DFT results

## Cu4Ni3MoO8 (R-3m)
r²SCAN results
remark: the magnetic order is undecided
maximum local magnetic moment: 1.55 μB
magnetisation μ0M: 0.39 T
magnitude of the spin polarisation P at the Fermi energy: 100 %
energy change from FM to the most stable non-FM ordering: 4 meV per magnetic atom

## TiVO₄ (No. 65)
GGA-PBEsol results
maximum local magnetic moment: 0.73 μB
magnetisation μ0M: 0.19 T
magnitude of the spin polarisation P at the Fermi energy: 100 %
energy change from FM to the most stable non-FM ordering: 22 meV per magnetic atom